DFT (PBE) run on HfZrPt2Se8, 2D slab finished: enthalpy of mixing from the two-dimensional end members ZrPtSe4 and HfPtSe4 of the same structure type = 0.012 meV per atom